First-principles data

Ga1 Ge2 S5 Sc1 (space group P3m1), pressure: 4 GPa / rev-vdW-DF2 / volume change: -6.399 %